| crystal | symmetry | experimental value | functional | calculated band gap [eV] |
|---|---|---|---|---|
| copper indium diselenide (CuInSe2) | Pmn21 | CuInSe2 (phase not stated): band gap = 1.01 eV (300 K, slightly Cu-poor, about 23% Cu) | HSE06 | 0.00 |
| zinc-blende ZnO | - | band gap = 3.27 eV (zinc blende) | PBEsol+D3 | 0.84 |
| GaIn2BN4 | Cm | - | HSE06@PBE | 1.26 |
| Mn3Ni3SbP2 | P-6 | - | r²SCAN | 0.00 |